First-principles data

r2SCAN+rVV10 predicts that substitutional Al on the As site (Al_As) in monoclinic As2Se3 in P2_1/c, monoclinic (Wyckoff position 4e, coordinated by 3 Se at 2.42 Å on average) has a shortest Al–Se bond length, q = 0 of 2.36 angstrom, a displacement of Al from the lattice site in charge state 0 of 0.52 angstrom, a shortest Al–Se bond length, q = -2 of 2.37 angstrom and a displacement of Al from the lattice site in charge state -2 of 0.25 angstrom.